DFT results

NaAgC₅O₅·2H₂O (#57) by r2SCAN+rVV10 => average electron effective mass 3.60 m_e
EuGa₂Se₂S₂ (#66) by r2SCAN+rVV10 => average electron effective mass 0.42 m_e